Computed values

cubic zinc telluride, under 1 GPa
functional: PBEsol
electron effective mass: 0.09 electron masses
experimental value: ZnTe (F-43m) at ambient pressure: electron mass = 0.12 m_e (weighted average over directions)

orthorhombic Cu2Pt [Immm]
functional: PBEsol
remark: without LO-TO splitting
highest zone-center phonon: 220 cm⁻¹

rock-salt strontium sulfide [Fm-3m], uniaxial ε_[111] = +2.4%, ε_⊥ = 0
functional: PET-MAD-S 1.6+D3(BJ) (machine-learned potential)
energy relative to the unstrained cell: 4.305 meV/atom
uniaxial stress, positive in tension: 2.132 GPa

antifluorite Na2Se [Fm-3m], +1% biaxial strain in the (001) plane
functional: PBEsol
bulk modulus: 24 GPa